First-principles data

Hf2Pt2AlSb (space group I-42d)
functional: DFT-r2SCAN
ρ: 12.15 g/cm³
average distance from each atom to its closest neighbor: 2.662 Å
a: 6.258 Å
cell length c: 12.51 Å
mean bond length at the Al site for 10-fold coordination: 2.934 Å

ordered Zr₀.₂₅Ti₀.₇₅O₂ (space group Pm)
functional: DFT-r2SCAN
ρ: 4.148 g/cm³
average distance from each atom to its closest neighbor: 1.938 Å
a: 4.951 Å
lattice parameter b: 3.050 Å
cell length c: 9.620 Å
angle between the a and c axes of the conventional cell: 91.21 deg